reaction Ru(tmm)(CO)2* → Ru(CO)2* + tmm* on Ru/Si-terminated CsCl-type RuSi(110), tmm: trimethylenemethane; harmonic transition-state theory on RPBE//rev-vdW-DF2 (remark: close to its periodic image, so may depend on the cell's size); log10 of the forward rate coefficient in s⁻¹ at 200 °C 1.2; log10 of the forward rate coefficient in s⁻¹ at 300 °C 3.3; log10 of the forward rate coefficient in s⁻¹ at 400 °C 4.8; log10 of the reverse rate constant in s⁻¹ at 300 °C, per site at unit coverages 3.8
Si(001)-(2×1) slab with the remaining surface sites passivated by hydrogen, band of the twist of BH2 bonded to Ge and Si (mixed with the wag of H bonded to B and Si; one mode per cell) at the reacting site after the step B2H6(g) → BH3* + BH3(g) (at the two atoms of one dimer (bare Si and bare Ge)), 2.4 nm² cell; DFT-PBEsol (remark: the product may have lower forms); harmonic wavenumber 898 cm⁻¹
the gas-phase dissociative electron attachment e⁻ + AgO → Ag⁻ + O; r2SCAN-D4//ωB97X-D3(BJ) (remark: not checked against measurements); thermochemical onset at 0 K 0.97 eV
CH3NH2 dissociation into CH3 and NH2 on the Si-terminated (011) surface of MnP-type RhSi (lattice axes b < a < c); optB88-vdW//rev-vdW-DF2 (remark: the same calculation in rev-vdW-DF2 missed its lab check); Ea from the adsorbed reactant 1.74 eV; transition-state energy referenced to the vapor-phase reactant 0.29 eV
reaction AlH(N(CH3)2)* → Al(N(CH3)2)* + H* on Al-terminated γ-TiAl(110); r2SCAN+rVV10//rev-vdW-DF2 (remark: this method puts whole depositions too far uphill; the slab's lower magnetic state isn't used); reaction energy at infinite separation of the adsorbed species -0.08 eV
bare C54-phase TiSi2(001), reaction [C2H6N]* + Ru(tmm)(CO)3 → [C2H6N]Ru(tmm)(CO)2* + CO (Ru(tmm)(CO)3 = tricarbonyl(trimethylenemethane)ruthenium) at a full inhibitor layer of bis(dimethylamino)dimethylsilane (bound by SiMe2(NMe2)2 → SiC4H12N* + C2H6N*; 1.3 per nm²), 1.57 nm² cell, gas at 10 Pa; transition-state theory on optB88-vdW//r2SCAN+rVV10 (remark: not checked against measurements; a higher saddle may lie on the way; from a constrained structure, not a true saddle; the constraint may raise the top; the slab has a lower form; the true top may be higher; with estimated vibrations); Arrhenius activation energy referenced to the adsorbed state at 250 °C 3.53 eV; log k (base 10, k in s⁻¹) for the surface reaction from the adsorbed state at 250 °C -20.9; decadic logarithm of the reaction probability per incident molecule at 250 °C -29.7
Al2Y (space group Fd-3m); RPBE + defect scattering theory (remark: not checked against measurements; this defect holds the excess only below a site fraction of about 1e-11 at 400 °C); Δρ0 per at.% excess Y, Al-vacancy-compensated, dilute limit 82.2 μΩ-cm
a shorted capacitor of tetragonal (P4mm) BaTiO3 (001) between IrO2-ended SrIrO3(001) electrodes, 17 cation planes thick, ending in BaO, cubic perovskite SrIrO3 strained to fit the film, abrupt single-domain model; r2SCAN+rVV10 (remark: not checked against measurements; a band edge is near the Fermi level in r2SCAN+rVV10, so carriers may spill into the film); Pz(film center)/Pz(bulk) 54 %
gaseous AlMe(OAc), name: (acetato)(methyl)aluminium; ωB97M-V//ωB97X-D3(BJ); Al 3s component of the MO hosting the attached electron after geometry relaxation of the anion 38 %; Al 3p component of the MO hosting the attached electron after geometry relaxation of the anion 36 %; C 2p component of the MO hosting the attached electron after geometry relaxation of the anion 10 %; fraction of the relaxed anion's excess-electron orbital outside the occupied free-atom shells 7 %; r_rms of the extra electron's orbital in the relaxed anion 2.1 Å
CaZn2Si2 (space group I4/mmm), r2SCAN structure; HSE06 + Boltzmann transport with a constant mean free path (remark: the same calculation in r2SCAN missed its lab check; a component's sign depends on the scattering that is assumed); ordinary RH at 295 K (H ∥ a, low-field limit, negative if electron-like) 4.38 ×10⁻¹⁰ m³/C; ordinary weak-field Hall coefficient at 295 K with the field along the c axis (negative for electron-like carriers) -4.02 ×10⁻¹⁰ m³/C; directionally averaged low-field Hall coefficient R0 at T = 295 K 1.58 ×10⁻¹⁰ m³/C
Pca2₁ HfO2 with 9.38% Ti on the cation sites, stress-free, one quasi-random Hf29Ti3O64 cell, uniform polarization reversal with the polar and spacer layers swapping roles; r2SCAN+rVV10; V‡ per cation site 34.64 Å^3; theoretical energy band gap (at the transition state) 3.84 eV
the reaction BBB* → B2* + B* on Ir(111); optB88-vdW//rev-vdW-DF2 (remark: not checked against measurements); reaction energy at infinite separation of the adsorbed species -0.14 eV
Ti(NH2)F2* dissociation to Ti(NH2)F* + F* on the TiN(100) surface exposing both N and Ti; RPBE//rev-vdW-DF2 (remark: this method puts whole depositions too far uphill); reaction energy at infinite separation of the adsorbed species 0.53 eV
hydroxylated monoclinic HfO2(-111) bearing 2.3 μ1-OH, 2.3 bridging OH and 2.3 H2O per nm², etch step *Hf + *OH + HF(g) + HF(g) → *Hf-F + HF(g) + H2O(g) (HF turning OH into H2O, with a second HF as the proton's relay), 1.31 nm² cell; transition-state theory on HSE06-D3(BJ)//r2SCAN+rVV10 (remark: not checked against measurements; a barrierless path may exist; a higher saddle may lie on the way; a lower path may exist; the products lie above the transition state; the saddle covers only a later part of the step); log k (k in s⁻¹) for barrier crossing from the initial state at 25 °C 11.8
dissociative electron capture by gaseous SnCl4(NH3) to form the SnCl4⁻ anion and neutral NH3; PBE0-D3(BJ)//ωB97X-D3(BJ) (remark: not checked against measurements); thermochemical onset at 0 K -1.87 eV
Mo on Hf's site in a stack of monoclinic HfO2(010) between Mo(110) electrodes with 5.6 more O per nm², 3.2 Å from the electrode's outer plane at interface 1, in the monoclinic HfO2, at a site bonded to 7 O, 9.4×10¹³ per cm²; LAK (remark: one site in one model; only its sign was checked against measurements); ΔΦe, positive for increasing effective work function 0.04 eV
hydroxylated cubic bixbyite Y2O3(111) with 3.1 bridging OH groups per nm², reaction OH* + EtSH → SEt* + H2O (surface group's replacement), 1.94 nm² cell; r2SCAN+rVV10 (remark: not checked against measurements); adsorption energy prior to reaction, negative for binding -0.83 eV
overall reaction W(C6H6)2(g) + 2 SiH4(g) = WSi2(s) + 2 C6H6(g) + 4 H2(g); ωB97M(2) with measured sublimation enthalpies and rev-vdW-DF2's formation energy of the solid (remark: the same calculation in ωB97M-V missed its lab check); heat of reaction at 298 K (ΔH) -3.02 eV
hydroxylated bixbyite In2O3(111), with 3.4 bridging OH per nm², O atom (in ClMoO2; bonded to Mo, and to In of the surface; one of 2 alike) of the adsorbed product of the step O-H* + MoO2Cl2 → O-MoO2Cl* + HCl, coverage 0.56 per nm²; r2SCAN ΔSCF on r2SCAN+rVV10 geometries (remark: its lab check passed, but had no case like this; the product may have lower forms); initial-state contribution to the O 1s core-level shift relative to the substrate peak 1.85 eV
a-InGaZnO4 obtained at a quenching rate of 3 K ps⁻¹, Zn atom (bonded to 4 O and 1 H; to 5 O without the defect; 1.76 Å from the defect) at an O vacancy holding one H (charge -1; as H on metal; the missing O was bonded to 1 In, 1 Ga and 1 Zn; nearest metals In at 1.7 Å, Ga at 1.8 Å, Zn at 2.1 Å, Zn at 2.8 Å and Ga at 3.1 Å); DFT (r2SCAN) (remark: such values missed their lab check; a learned potential made the glass; metals trap two of the electrons, and in HSE06 such forms are almost never as stable as charge +1); ⁶⁷Zn quadrupolar coupling constant C_Q 22.8 MHz; EFG asymmetry parameter η 0.42
one F atom replacing one O atom in amorphous In-Ga oxide (In:Ga atomic ratio 1:1), at an O site originally bonded to In at 2.05 Å, In at 2.06 Å, In at 2.09 Å, Fermi level at the conduction band minimum, against ½F2 and ½O2; HISS (remark: a learned potential made the glass; not checked against measurements; one site in one model; the ion has left its site, so it's more like an interstitial near a neutral vacancy); E_f (q = -1) 0.26 eV
h-BN, interstitial Ni atom; DD-RSH-CAM (remark: a lower state may be missing; this method missed its lab check on levels); emission linewidth at 300 K for electron capture by the +2 charge state 0.63 eV
the gas-phase ion-pair formation e⁻ + SiH3(NHtBu) → SiH3⁻ + NHtBu⁺ (rearranged) + e⁻; CCSD(T)//ωB97X-D3(BJ) (remark: not checked against measurements); thermochemical onset at 0 K 7.77 eV
O/Ru(0001) with 7.9 O atoms nm⁻² adsorbed on the originally clean surface, removal of one surface atom as RuO4(g), 0.76 nm² cell; rev-vdW-DF2//r2SCAN+rVV10 (remark: not checked against measurements; an upper bound); removal energy at the easiest site found, with any ligands taken from the surface 9.12 eV
gas-phase ion-pair production with cation rearrangement (e⁻ + CH3CHF → CH3CH⁺ + F⁻ + e⁻), parent molecule: 1-fluoroethyl radical; r2SCAN-D4//ωB97X-D3(BJ) (remark: not checked against measurements); thermochemical onset at 0 K 9.33 eV
adsorbate-free Ru(0001) compared to AlN(0001) with its top-layer Al atoms fully covered by NH2 and NH3 in a 3:1 ratio, initial uptake of bis(ethylcyclopentadienyl)ruthenium after the inhibitor acetic acid (100 Pa; a full layer wherever it stays), precursor at 10 Pa; transition-state theory on optB88-vdW//r2SCAN+rVV10 (no better than guessing on published processes) (remark: r2SCAN+rVV10 missed its lab check on sticking probabilities; first steps on ideal surfaces, not a film's selectivity; this approach missed its lab check on selectivity; uptake on AlN may be too low; uptake on Ru(0001) is rough); log10[uptake rate on Ru(0001) / uptake rate on AlN] at 150 °C -9.7; log10[uptake rate on Ru(0001) / uptake rate on AlN] at 250 °C -8.1; log10[uptake rate on Ru(0001) / uptake rate on AlN] at 350 °C -6.9
NbF5 (space group C2/m); rev-vdW-DF2 (remark: not checked against measurements; has imaginary modes); heat of formation at 298 K from solid niobium and F2 gas at 1 bar, with harmonic phonons -3.160 eV per atom
hydroxylated β-Ga2O3(010), with 5.8 terminal OH and 5.8 bridging OH per nm², etch step *Ga + *OH + HF(g) → *Ga-F + H2O(g) (HF turning OH into H2O), 1.37 nm² cell; rev-vdW-DF2//r2SCAN+rVV10 (remark: not checked against measurements; a better way to the gas may need less); E_des of the gaseous product 1.01 eV
monoclinic ZrO2 (space group P21/c), Ge dopant on a Zr site, charge -2, atom: Ge with 3 O at 1.94 to 2.03 Å, part of the defect; r2SCAN ΔSCF (remark: such values missed their lab check); Ge 2p BE shift referenced to the germanium-on-zirconium defect with charge 0 -2.19 eV; initial-state Ge 2p binding-energy shift with respect to the Ge_Zr defect with charge 0 -2.20 eV; final-state screening term in ΔEB(Ge 2p) relative to Ge_Zr(q = 0) 0.01 eV
clean AlN(10-10) slab, surface N atom (bonded to 3 Al, and to Al of the adsorbate; level with the adsorbate-free surface's top heavy atom; one of 2 alike) beside intact adsorbed AlCl3, coverage 1.08 per nm²; r2SCAN on r2SCAN+rVV10 geometries (remark: at best metastable, as a reacted form is lower); atoms-in-molecules (AIM) charge on N in the ground state -2.38 e; Bader charge of N with the core hole (hole charge included) -1.76 e
a-Al2O3 (7.2 OH/nm²), reaction [C5H7O2]* + Mo(NMe2)4 → NMe2* + [C5H7O2]Mo(NMe2)3* (Mo(NMe2)4 = tetrakis(dimethylamido)molybdenum) at a full inhibitor layer of acetylacetone (enol) (bound by Hacac + OH* → C5H7O2* + H2O; 3.6 per nm²), less one molecule per cell,, 1.11 nm² cell, gas at 10 Pa; transition-state theory on optB88-vdW//r2SCAN+rVV10 (remark: not checked against measurements; a higher saddle may lie on the way; an unconfirmed saddle; one patch of a glass that a learned potential made; the slab has a lower form; with estimated vibrations); log k (base 10, k in s⁻¹) for the surface reaction from the adsorbed state at 250 °C -15.9
Σ5 (310)[001] symmetric tilt grain boundary in bcc Mo, pulled along its normal at 0 K with the lateral lattice held, 52-site bicrystal 5.2 Å across at its narrowest with boundaries 13 Å apart, 450 eV cutoff; RPBE (remark: not checked against measurements; usually a few % past an instability); theoretical strength σth (maximum normal stress in tension) 26.5 GPa